Simulation summary

r²SCAN ΔSCF run on TiN(001)/monoclinic ZrO2(010)/TiN(001) capacitor, Ti atom (bonded to 4 N at 2.04 to 2.14 Å and 1 O at 2.23 Å; 3.3 Å from the defect's centre; in the electrode's outer plane) at Al on N's site (2.4 Å into the monoclinic ZrO2(010) from the electrode's outer plane) in a stack (remark: atoms' shifts narrowly missed their lab check; one small model of the interface; the stack has a lower, rebuilt form; includes a wider rearrangement of the stack; atoms move off their sites; the stack's own moments are left out) finished: Ti 2p3/2 BE (vs. EF, calibrated to one measured line) = 454.84 eV, Ti 2p CLS vs. the average BE in the defect-free electrode interior = -0.28 eV
HSE06 ΔSCF on r²SCAN+rVV10 geometries run on hydroxylated anatase TiO2(001) surface (4.7 terminal OH/nm²), Ti atom (in C8H25N4Ti; bonded to 4 N, and to O of the surface) of reacted Ti(NMe2)4 (turned into C8H25N4Ti (with H from the slab, on O)), adsorbate coverage of 0.78 per nm² (remark: its lab check passed, but had no case like this; the real surface's full reconstruction is left out; its calibration, in a metal, may not carry over; other products may be lower; less sure for a transition metal in a compound) finished: BE(Ti 2p3/2) relative to E_vac of the surface prior to adsorption (single-line experimental calibration) = 461.81 eV
PBEsol ΔSCF on r²SCAN geometries run on orthorhombic Hf0.5Zr0.5O2 between TiN(111) electrodes, Ti atom (bonded to 4 N at 2.02 to 2.11 Å and 1 O at 2.11 Å; 3.0 Å from the defect's centre; in the electrode's outer plane that the polarization points towards) at a Ti vacancy (in the electrode's outer plane that the polarization points towards) in a stack (remark: atoms' shifts narrowly missed their lab check; one small model of the interface; atoms move off their sites; the stack's own moments are left out) finished: Ti 2p3/2 BE (vs. EF, calibrated to one measured line) = 455.02 eV, Ti 2p CLS vs. the average BE in the defect-free electrode interior = -0.54 eV, initial-state component of the Ti 2p binding-energy shift, referenced to the average peak position inside the electrode in the defect-free structure = -0.66 eV, final-state contribution to the Ti 2p core-level shift relative to the mean line inside the electrode without the defect = 0.12 eV